Compound & Symmetry & System & Theory & Remark & Result \\
\hline
zincblende GeSi & - & point defect Cr(Ge), chemically ordered model, uncharged defects at 1E20/cm³, 2 unpaired e⁻ per defect & PBEsol (partly with r2SCAN force constants) + T-matrix and Boltzmann transport & the same calculation in r2SCAN missed its lab check; leaves out scattering by the defect's spin or reorientation; from a small supercell, whose images affect the defect strongly; the real, disordered material conducts heat much less well & lattice thermal conductivity at 300 K with a boundary scattering length of 20 nm 7.25 W/(m K); lattice thermal conductivity at 300 K with a boundary scattering length of 100 nm 14.7 W/(m K); lattice thermal conductivity at 300 K with a boundary scattering length of 1000 nm 26.7 W/(m K) \\
wurtzite BeO & P63mc & Cl on O's site, charge +1, no free-carrier scattering, 1e20 defects/cm³, averaged over directions & HSE06 (partly with r2SCAN force constants) + T-matrix and Boltzmann transport & the same calculation in r2SCAN missed its lab check on dopants that give free carriers & κ_L (300 K, defect mass perturbation only) 255 W/(m K) \\
4H-SiC & P63mc & Nb on Si's site, 4H polytype, quasi-cubic (k) Si site, charge +1, no free-carrier scattering, 1e20 defects/cm³, averaged over directions & PBEsol (partly with r2SCAN force constants) + T-matrix and Boltzmann transport & the same calculation in r2SCAN missed its lab check on dopants that give free carriers; from a small supercell, whose images affect the defect strongly & κ_L (300 K, defect mass perturbation only) 186 W/(m K) \\
baddeleyite-type hafnium oxide & - & point defect Sn(Hf), neutral defect, directionally averaged & PBEsol (partly with r2SCAN force constants) + T-matrix and Boltzmann transport & the same calculation in r2SCAN missed its lab check; the host's anharmonic force constants fit less well than usual & lattice thermal conductivity at 300 K for a defect concentration of 1 × 10¹⁷ cm⁻³ 13.1 W/(m K); lattice thermal conductivity at 300 K for a defect concentration of 1 × 10¹⁸ cm⁻³ 13.1 W/(m K); k_L (300 K, defect conc. 1e19 cm⁻³) 13.1 W/(m K); κ_ph (T = 300 K, N_def = 1 × 10²⁰ cm⁻³) 12.5 W/(m K); lattice thermal conductivity (LTC) with 1 × 10^21 defects/cm^3 at T = 300 K 9.53 W/(m K) \\
α-alumina & - & point defect W(Al), charge state +3, free-carrier scattering neglected, defect concentration 1 × 10²⁰ cm⁻³, directionally averaged & PBEsol (partly with r2SCAN force constants) + T-matrix and Boltzmann transport & the same calculation in r2SCAN missed its lab check on dopants that give free carriers; the defect's scattering is probably a little low & LTC at 300 K with the defect modelled solely by changes in interatomic force constants 28.3 W/(m K) \\
β-Si3N4 & P63/m & interstitial O, charge -2, no free-carrier scattering, 1e20 defects/cm³ & r2SCAN + T-matrix and Boltzmann transport & this method missed its lab check on dopants that give free carriers; the defect's scattering is probably a little low; this method makes the pure crystal's conductivity far too high & κ_lat perpendicular to c at 300 K 86.4 W/(m K); κ_L ∥ c at 300 K 167 W/(m K) \\
zincblende gallium arsenide & - & point defect Ni(i), neutral defects at 1e20 cm⁻³ & r2SCAN + T-matrix and Boltzmann transport & this method missed its lab check & lattice thermal conductivity at 300 K with defect scattering from force-constant changes only (defect mass neglected) 29.0 W/(m K) \\
monoclinic zirconia & - & point defect Ga(Zr), charge state -1, free-carrier scattering neglected, defect concentration 1 × 10²⁰ cm⁻³, directionally averaged & r2SCAN + T-matrix and Boltzmann transport & this method missed its lab check on dopants that give free carriers; the defect's scattering is probably a little low; the host's anharmonic force constants fit less well than usual & LTC at 300 K with the defect modelled solely by changes in interatomic force constants 9.13 W/(m K) \\
zincblende boron phosphide & F-43m, no. 216 & point defect C(B), q = +1, no scattering by free electrons or holes & HSE06 (partly with r2SCAN force constants) + T-matrix and Boltzmann transport & the same calculation in r2SCAN missed its lab check on dopants that give free carriers & lattice thermal conductivity at 300 K for a defect concentration of 1 × 10¹⁷ cm⁻³ 536 W/(m K); lattice thermal conductivity at 300 K for a defect concentration of 1 × 10¹⁸ cm⁻³ 535 W/(m K); k_L (300 K, defect conc. 1e19 cm⁻³) 532 W/(m K); κ_ph (T = 300 K, N_def = 1 × 10²⁰ cm⁻³) 501 W/(m K); lattice thermal conductivity (LTC) with 1 × 10^21 defects/cm^3 at T = 300 K 358 W/(m K) \\
zinc-blende InP & F-43m & Pb on In's site, charge +1, no free-carrier scattering & PBEsol (partly with r2SCAN force constants) + T-matrix and Boltzmann transport & the same calculation in r2SCAN missed its lab check on dopants that give free carriers; the defect's scattering is probably a little low & lattice thermal conductivity at 300 K for a defect concentration of 1 × 10¹⁷ cm⁻³ 51.0 W/(m K); lattice thermal conductivity at 300 K for a defect concentration of 1 × 10¹⁸ cm⁻³ 49.5 W/(m K); k_L (300 K, defect conc. 1e19 cm⁻³) 41.5 W/(m K); κ_ph (T = 300 K, N_def = 1 × 10²⁰ cm⁻³) 24.7 W/(m K); lattice thermal conductivity (LTC) with 1 × 10^21 defects/cm^3 at T = 300 K 11.2 W/(m K) \\
zinc-blende InAs & F-43m & Se on As's site, charge +1, no free-carrier scattering, 1e20 defects/cm³ & HSE06 (partly with r2SCAN force constants) + T-matrix and Boltzmann transport & the same calculation in r2SCAN missed its lab check on dopants that give free carriers & κ_L (300 K, defect mass perturbation only) 27.2 W/(m K) \\
argutite (germanium dioxide) & - & point defect Sb(Ge), charge state +1, free-carrier scattering neglected, defect concentration 1 × 10²⁰ cm⁻³, directionally averaged & r2SCAN + T-matrix and Boltzmann transport & this method missed its lab check on dopants that give free carriers; the defect's scattering is probably a little low & lattice thermal conductivity at 300 K with a boundary scattering length of 20 nm 14.4 W/(m K); lattice thermal conductivity at 300 K with a boundary scattering length of 100 nm 25.7 W/(m K); lattice thermal conductivity at 300 K with a boundary scattering length of 1000 nm 39.3 W/(m K) \\
wurtzite aluminum nitride & - & point defect C(i), +2 charge state, 1 × 10²⁰ defects per cm³, excluding phonon scattering by free carriers & PBEsol (partly with r2SCAN force constants) + T-matrix and Boltzmann transport & the same calculation in r2SCAN missed its lab check on dopants that give free carriers; the defect's scattering is probably a little low; from a small supercell, whose images affect the defect strongly & κ_lat perpendicular to c at 300 K 114 W/(m K); κ_L ∥ c at 300 K 116 W/(m K) \\
α-Ga2O3 & R-3c & vacancy on O's site, charge +2, no free-carrier scattering, averaged over directions & HSE06 (partly with r2SCAN force constants) + T-matrix and Boltzmann transport & the same calculation in r2SCAN missed its lab check on dopants that give free carriers; the defect's scattering is probably a little low; the change in the bonds probably reaches beyond the atoms calculated; a lower structure may have been missed; this charge state may not be the stable one & lattice thermal conductivity at 300 K for a defect concentration of 1 × 10¹⁷ cm⁻³ 14.7 W/(m K); lattice thermal conductivity at 300 K for a defect concentration of 1 × 10¹⁸ cm⁻³ 14.7 W/(m K); k_L (300 K, defect conc. 1e19 cm⁻³) 14.4 W/(m K); κ_ph (T = 300 K, N_def = 1 × 10²⁰ cm⁻³) 12.6 W/(m K); lattice thermal conductivity (LTC) with 1 × 10^21 defects/cm^3 at T = 300 K 7.14 W/(m K) \\
wurtzite ZnO & P63mc & Ni on Zn's site, charge +1, 3 unpaired electrons, no free-carrier scattering, averaged over directions & HSE06 (partly with r2SCAN force constants) + T-matrix and Boltzmann transport & the same calculation in r2SCAN missed its lab check on dopants that give free carriers; the defect's scattering is probably a little low; leaves out scattering by the defect's spin or reorientation & lattice thermal conductivity at 300 K for a defect concentration of 1 × 10¹⁷ cm⁻³ 54.1 W/(m K); lattice thermal conductivity at 300 K for a defect concentration of 1 × 10¹⁸ cm⁻³ 54.1 W/(m K); k_L (300 K, defect conc. 1e19 cm⁻³) 53.6 W/(m K); κ_ph (T = 300 K, N_def = 1 × 10²⁰ cm⁻³) 49.7 W/(m K); lattice thermal conductivity (LTC) with 1 × 10^21 defects/cm^3 at T = 300 K 33.0 W/(m K) \\
zincblende gallium phosphide & - & point defect Si(P), -1 charge state, 1 × 10²⁰ defects per cm³, excluding phonon scattering by free carriers & PBEsol (partly with r2SCAN force constants) + T-matrix and Boltzmann transport & the same calculation in r2SCAN missed its lab check on dopants that give free carriers; the defect's scattering is probably a little low & lattice thermal conductivity at 300 K with a boundary scattering length of 20 nm 7.53 W/(m K); lattice thermal conductivity at 300 K with a boundary scattering length of 100 nm 19.0 W/(m K); lattice thermal conductivity at 300 K with a boundary scattering length of 1000 nm 46.3 W/(m K) \\
indium gallium zinc oxide & R3m, no. 160 & vacant O lattice site, ordered structure, O site coordinated by 1 Ga and 3 Zn, neutral charge state, defect concentration 1×10²⁰ cm⁻³, directionally averaged & PBEsol (partly with r2SCAN force constants) + T-matrix and Boltzmann transport & the same calculation in r2SCAN missed its lab check; the real, disordered material conducts heat much less well; a lower structure may have been missed; this charge state may not be the stable one & lattice thermal conductivity at 300 K with a boundary scattering length of 20 nm 4.51 W/(m K); lattice thermal conductivity at 300 K with a boundary scattering length of 100 nm 7.13 W/(m K); lattice thermal conductivity at 300 K with a boundary scattering length of 1000 nm 11.5 W/(m K) \\
bixbyite indium oxide & - & point defect F(i), -1 charge state, 1 × 10²⁰ defects per cm³, excluding phonon scattering by free carriers & HSE06 (partly with r2SCAN force constants) + T-matrix and Boltzmann transport & the same calculation in r2SCAN missed its lab check on dopants that give free carriers; the defect's scattering is probably a little low & lattice thermal conductivity at 300 K with a boundary scattering length of 20 nm 3.62 W/(m K); lattice thermal conductivity at 300 K with a boundary scattering length of 100 nm 5.90 W/(m K); lattice thermal conductivity at 300 K with a boundary scattering length of 1000 nm 9.72 W/(m K) \\
rutile SnO2 & P42/mnm & Sc on Sn's site, charge -1, no free-carrier scattering, 1e20 defects/cm³ & r2SCAN + T-matrix and Boltzmann transport & this method missed its lab check on dopants that give free carriers; the defect's scattering is probably a little low & κ_lat perpendicular to c at 300 K 36.9 W/(m K); κ_L ∥ c at 300 K 52.1 W/(m K) \\
cubic diamond (carbon) & - & point defect Cl(i), q = +1, no scattering by free electrons or holes & PBEsol (partly with r2SCAN force constants) + T-matrix and Boltzmann transport & the same calculation in r2SCAN missed its lab check on dopants that give free carriers; rough, as it's largely extrapolated to long waves; from a small supercell, whose images affect the defect strongly & lattice thermal conductivity (LTC) with 1 × 10^21 defects/cm^3 at T = 300 K 148 W/(m K) \\
BN & F-43m & Co on B's site, charge -1, 3 unpaired electrons, no free-carrier scattering, 1e20 defects/cm³ & r2SCAN + T-matrix and Boltzmann transport & this method missed its lab check on dopants that give free carriers; the defect's scattering is probably a little low; leaves out scattering by the defect's spin or reorientation & LTC at 300 K with the defect modelled solely by changes in interatomic force constants 477 W/(m K) \\
diamond-cubic Ge & Fd-3m & interstitial Na, charge +1, no free-carrier scattering, 1e20 defects/cm³ & r2SCAN + T-matrix and Boltzmann transport & this method missed its lab check on dopants that give free carriers & lattice thermal conductivity at 300 K with a boundary scattering length of 20 nm 6.69 W/(m K); lattice thermal conductivity at 300 K with a boundary scattering length of 100 nm 13.9 W/(m K); lattice thermal conductivity at 300 K with a boundary scattering length of 1000 nm 26.3 W/(m K) \\
zincblende aluminum arsenide & - & point defect H(As), neutral, off-site H, vacancy–interstitial-like, defect concentration 1×10²⁰ cm⁻³ & HSE06 (partly with r2SCAN force constants) + T-matrix and Boltzmann transport & the same calculation in r2SCAN missed its lab check & κ_L (300 K, defect mass perturbation only) 55.6 W/(m K); LTC at 300 K with the defect modelled solely by changes in interatomic force constants 24.8 W/(m K) \\
silicon-I & - & point defect Fe(Si), charge state -1, 1 unpaired electron, free-carrier scattering neglected, defect concentration 1 × 10²⁰ cm⁻³ & HSE06 (partly with r2SCAN force constants) + T-matrix and Boltzmann transport & the same calculation in r2SCAN missed its lab check on dopants that give free carriers; leaves out scattering by the defect's spin or reorientation; rough, as its electronic state depends on the k-points & lattice thermal conductivity at 300 K with a boundary scattering length of 20 nm 12.3 W/(m K); lattice thermal conductivity at 300 K with a boundary scattering length of 100 nm 21.7 W/(m K); lattice thermal conductivity at 300 K with a boundary scattering length of 1000 nm 29.0 W/(m K) \\